Calculated properties

pristine (111) facet of Cu, ordered monolayer of the phosphonic acid C6H2F5O3P (R-PO(OH)2 → RPO3H* + ½ H2, R = pentafluorophenyl), 3.04 molecules per nm², 1 per cell by rev-vdW-DF2 → mean count of surface attachment bonds 3 per molecule, average adsorbate–substrate bond length d(O–Cu) 2.18 angstrom
bare Mo(110), ordered monolayer of the alkyne C8H6 (R-C≡CH → RCC* + ½ H2, R = phenyl), 4.77 molecules per nm², 2 per cell by rev-vdW-DF2 → mean count of surface attachment bonds 6 per molecule, average adsorbate–substrate bond length d(C–Mo) 2.23 angstrom